DFT-r2SCAN run on Co₄HfYb (#216) finished: ρ_calc = 11.50 g/cm^3, decomposition energy (negative if stable) = 52 meV per atom, atomization energy per atom = 4.67 eV/atom, electronic DOS g(EF) = 1.12 per eV per atom
DFT-r2SCAN run on TaCuS₂ (#160) finished: ρ_calc = 7.87 g/cm^3, atomization energy per atom = 5.27 eV/atom
rev-vdW-DF2 run on PbSb₄Te₇ (#164) finished: ρ_calc = 6.66 g/cm^3, decomposition energy (negative if stable) = 9 meV per atom
DFT-r2SCAN run on ZnSb3O8 (P-421m) finished: ρ_calc = 6.49 g/cm^3, decomposition energy (negative if stable) = 85 meV per atom, atomization energy per atom = 4.15 eV/atom, electronic DOS g(EF) = 0.12 per eV per atom
DFT-r2SCAN run on InAgTi (#216) finished: ρ_calc = 7.20 g/cm^3, atomization energy per atom = 3.25 eV/atom
DFT-r2SCAN run on SiBCP (#156) finished: ρ_calc = 3.02 g/cm^3, decomposition energy (negative if stable) = 136 meV per atom, atomization energy per atom = 5.72 eV/atom
DFT-r2SCAN run on MgBe4Se5 (I-4) finished: ρ_calc = 4.02 g/cm^3, decomposition energy (negative if stable) = 38 meV per atom, atomization energy per atom = 3.96 eV/atom
DFT-r2SCAN run on β-lead monoxide finished: ρ_calc = 9.04 g/cm^3, decomposition energy (negative if stable) = 11 meV per atom, atomization energy per atom = 4.07 eV/atom; vs experiment: density 9.6 g/cm³ (β, orthorhombic (massicot)), cohesive energy 3.4134 eV per atom (yellow, 0 K)
r2SCAN+rVV10 run on Pb3GeTe4 (I-43m) finished: ρ_calc = 7.46 g/cm^3, decomposition energy (negative if stable) = 38 meV per atom, atomization energy per atom = 3.25 eV/atom
revTPSS run on Fe5Si3 (Cmmm) finished: ρ_calc = 7.33 g/cm^3, electronic DOS g(EF) = 0.39 per eV per atom; vs experiment: Fe5Si3 (hexagonal, P63/mcm): density 6.55 g/cm³
DFT-r2SCAN run on Mo₂N (dimolybdenum nitride) (#141) finished: ρ_calc = 9.53 g/cm^3, atomization energy per atom = 5.67 eV/atom, electronic DOS g(EF) = 0.68 per eV per atom; vs experiment: density 9.3 g/cm³ (β, tetragonal)
r2SCAN+U run on PtCuGe₂O₇ (#65) finished: ρ_calc = 7.69 g/cm^3, decomposition energy (negative if stable) = 55 meV per atom
DFT-r2SCAN run on NiAs-type magnesium telluride (#194) finished: ρ_calc = 4.79 g/cm^3, decomposition energy (negative if stable) = 58 meV per atom, atomization energy per atom = 2.99 eV/atom; vs experiment: MgTe (phase not stated): cohesive energy 132 kcal/mol (four-coordinate structure); MgTe (wurtzite, P63mc): density 3.86 g/cm³ (calculated density)
DFT-r2SCAN run on Si₇S₄ (#121) finished: ρ_calc = 2.11 g/cm^3, decomposition energy (negative if stable) = 84 meV per atom, atomization energy per atom = 4.38 eV/atom
r2SCAN+rVV10 run on Ca₁₀Sr₅Li₂Si₄S₁₈ (#166) finished: ρ_calc = 2.83 g/cm^3, decomposition energy (negative if stable) = 50 meV per atom, atomization energy per atom = 4.87 eV/atom
r2SCAN+U run on Cr₂O₃ (chromium(III) oxide) (#61) finished: ρ_calc = 5.28 g/cm^3, decomposition energy (negative if stable) = 25 meV per atom; vs experiment: Cr2O3 (hexagonal, R-3c): density 5.2 g/cm³
DFT-r2SCAN run on Hf2Ta2O9 (Amm2) finished: ρ_calc = 7.90 g/cm^3, decomposition energy (negative if stable) = 25 meV per atom, atomization energy per atom = 7.56 eV/atom
DFT-r2SCAN run on Cd₂CuTlSb₂Se₆ (#121) finished: ρ_calc = 5.87 g/cm^3, decomposition energy (negative if stable) = 7 meV per atom, atomization energy per atom = 2.83 eV/atom
DFT-r2SCAN run on Sr3V3Mo4S14F3 (Pm), no spin finished: ρ_calc = 4.12 g/cm^3, atomization energy per atom = 4.84 eV/atom
DFT-r2SCAN run on Ag₂F (disilver fluoride) (#166) finished: ρ_calc = 8.78 g/cm^3, decomposition energy (negative if stable) = -31 meV per atom, atomization energy per atom = 3.04 eV/atom, electronic DOS g(EF) = 0.11 per eV per atom; vs experiment: Ag2F (P-3m1): density 8.78 g/cm³ (calculated from crystal structure, X-ray density)
r2SCAN+rVV10 run on ScIn3Ti2Se10 (C2/m) finished: ρ_calc = 5.43 g/cm^3, decomposition energy (negative if stable) = 81 meV per atom, atomization energy per atom = 4.10 eV/atom
DFT-PBEsol run on Sn₂AsTe (#166) finished: ρ_calc = 6.82 g/cm^3, decomposition energy (negative if stable) = 30 meV per atom, electronic DOS g(EF) = 0.58 per eV per atom
r2SCAN+U run on ZnFeO₅P (#9) finished: ρ_calc = 4.17 g/cm^3, decomposition energy (negative if stable) = 38 meV per atom
DFT-r2SCAN run on Zn₂SiS₂ (#160) finished: ρ_calc = 3.75 g/cm^3, atomization energy per atom = 3.44 eV/atom
r2SCAN+rVV10 run on Cs4SCl2 (Cmmm) finished: ρ_calc = 3.13 g/cm^3, decomposition energy (negative if stable) = 104 meV per atom, atomization energy per atom = 3.04 eV/atom
DFT-r2SCAN run on Mg₅LaSb₉Se₉S₁₁ (#8) finished: ρ_calc = 4.06 g/cm^3, decomposition energy (negative if stable) = 50 meV per atom, atomization energy per atom = 3.39 eV/atom
DFT-r2SCAN run on TiSc₄O₈ (#8) finished: ρ_calc = 3.55 g/cm^3, decomposition energy (negative if stable) = 29 meV per atom, atomization energy per atom = 7.04 eV/atom
DFT-PBEsol run on La8Mg2P3S6 (R-3m) finished: ρ_calc = 5.27 g/cm^3, decomposition energy (negative if stable) = 12 meV per atom, electronic DOS g(EF) = 0.45 per eV per atom
DFT-r2SCAN run on TmNaO₂ (#166) finished: ρ_calc = 7.07 g/cm^3, decomposition energy (negative if stable) = -132 meV per atom
DFT-PBEsol run on ZnNb₂N (#194) finished: ρ_calc = 7.91 g/cm^3, decomposition energy (negative if stable) = 176 meV per atom, electronic DOS g(EF) = 0.53 per eV per atom
DFT-r2SCAN run on ordered Mg₀.₅Zn₀.₅Br₂ (#14) finished: ρ_calc = 3.96 g/cm^3, decomposition energy (negative if stable) = 38 meV per atom, atomization energy per atom = 2.76 eV/atom
DFT-r2SCAN run on Ruddlesden–Popper Sn₂Sr₃O₇ (#36) finished: ρ_calc = 5.96 g/cm^3, decomposition energy (negative if stable) = 0 meV per atom, atomization energy per atom = 5.23 eV/atom